DFT results

| Compound | Case | Method | Remark | Gain in integrated IR intensity per cell, taken as that of one line of matching height [km/mol] |
|---|---|---|---|---|
| (101)-oriented alpha-cristobalite SiO₂ with 4.9 Q3 Si-OH surface sites per nm² | gain peak (mostly the N-H stretch of hydrogen-bonded NH2 bonded to Mo) in the infrared difference spectrum (after less before, reacting groups only, field normal to the surface, 20 cm-1 line width) of the step O-MoOCl3* + NH3 → O-MoOCl2(NH2)* + HCl (earlier: MoOCl4 binds at O-H and loses Cl as HCl), 1.6 nm² cell | r²SCAN+rVV10 | not checked against measurements; the product may have lower forms | 75 |
| (2×2)-O/Ru(0001), 0.25 ML in hcp hollow sites | gain peak (mostly the antisymmetric C-H stretch of CH3 bonded to Pt; the higher in wavenumber of 2 such) in the infrared difference spectrum (after less before, reacting groups only, field normal to the surface, 20 cm-1 line width) of the step Pt(MeCp)Me3 → C9H15Pt* + H* (Pt(MeCp)Me3 dissociates at a C-H bond of the ring's methyl), 1.0 nm² cell | r²SCAN+rVV10 | not checked against measurements; the product may have lower forms | 19 |